Calculated properties

Compound; Space group; System; Theory; Result
BeFe5O8; F-43m, cubic; -; PBE+U; maximum local spin moment 4.170 μ_B
CdZnSe2; R3m; +2% biaxial strain in the (0001) plane, other dimensions held; PET-OMAD-S+D3(BJ) (machine-learned potential); "strain-induced change in total energy 7.878 meV per atom; direction-averaged in-plane stress σip (positive for tension) 2.473 GPa"